First-principles data

Task: estimate the GGA-PBEsol result for Ta-doped Cu Σ5 (210)[001] symmetric tilt grain boundary (fcc) (0.86 nm² per solute atom) (remark: the same calculation in r2SCAN missed its lab check).
Answer: segregation energy from a substitutional site in bulk Cu (negative if bound) (most stable site) -0.57 eV